| Crystal | Symmetry | System | Functional | Remark | Result |
|---|---|---|---|---|---|
| CaIn2 | P63/mmc, #194 | neutral Ca antisite on the In site (Ca_In), 36-atom supercell | PW91 | - | density of states N(E) averaged over approximately EF ± 0.4 eV 0.245 states/eV per atom |
| PtCoO2 delafossite | - | Ga substitutional on Co (Ga_Co), 1 out of 7 | PBE | - | density of states N(E) averaged over approximately EF ± 0.4 eV 0.259 states/eV per atom |
| AuCu3 | P-6m2, #187 | - | PBEsol | - | density of states N(E) averaged over approximately EF ± 0.4 eV 0.314 states/eV per atom |
| Ta2NbAl9 | C2/m, #12 | - | LDA | - | density of states N(E) averaged over approximately EF ± 0.4 eV 0.164 states/eV per atom |
| TiTaAl4 | Imma, #74 | Si substitutional on Al (Si_Al) (site 2 of 4), 1 out of 16 | PBE | - | density of states N(E) averaged over approximately EF ± 0.4 eV 0.485 states/eV per atom |
| NiAs-type NiBi | P63/mmc, #194 | - | LDA | - | density of states N(E) averaged over approximately EF ± 0.4 eV 0.645 states/eV per atom |
| Al13Os4 | P-1, #2 | Fe substitutional on Al (Fe_Al) (site 7 of 7), 1 out of 26 | r2SCAN+rVV10 | - | density of states N(E) averaged over approximately EF ± 0.4 eV 0.276 states/eV per atom; spin polarisation of the electronic states near the Fermi level -3.66 %; total spin magnetic moment of the cell 4.017 μ_B; largest local magnetic moment (spin contribution) 2.858 μ_B |
| CoPt2Ni | Cmmm | Fe substituting for Co, 12.5% Fe | PBEsol | - | density of states N(E) averaged over approximately EF ± 0.4 eV 1.252 states/eV per atom; spin polarisation of the electronic states near the Fermi level -45.91 %; total spin magnetic moment of the cell 27.71 μ_B; largest local magnetic moment (spin contribution) 2.993 μ_B |
| BaSrNb2O6 | Fm-3m | Y substituting for Sr, 1 in 4 | PBE | doubtful | density of states N(E) averaged over approximately EF ± 0.4 eV 0.308 states/eV per atom |
| Ta2W3Ge2Si8 | Fmm2, #42 | Bi substitutional on Ge (Bi_Ge), 25% Bi doping | r2SCAN | - | density of states N(E) averaged over approximately EF ± 0.4 eV 0.239 states/eV per atom |
| W2MoGe2Si4 | Imm2, #44 | neutral Ge vacancy defect (v_Ge), 27-atom supercell | TPSS | - | density of states N(E) averaged over approximately EF ± 0.4 eV 0.358 states/eV per atom |
| Hf2S | P63/mmc, #194 | ε_biaxial = -0.8%, strain plane (0001) | PBE | - | density of states N(E) averaged over approximately EF ± 0.4 eV 0.431 states/eV per atom |
| body-centered cubic Ru | - | - | LDA | - | density of states N(E) averaged over approximately EF ± 0.4 eV 1.985 states/eV per atom |
| C15 TaV2 | Fd-3m | W substituting for Ta, 1 in 8 | r2SCAN+SOC | - | density of states N(E) averaged over approximately EF ± 0.4 eV 1.173 states/eV per atom |
| PtNiGe | I-4m2, #119 | Zn substitutional on Ni (Zn_Ni), 20% Zn doping | PBEsol | - | density of states N(E) averaged over approximately EF ± 0.4 eV 0.381 states/eV per atom |
| Ca6BiSiN2 | Fm-3m, #225 | neutral Bi antisite on the Si site (Bi_Si), 40-atom supercell | r2SCAN+rVV10 | - | density of states N(E) averaged over approximately EF ± 0.4 eV 0.377 states/eV per atom |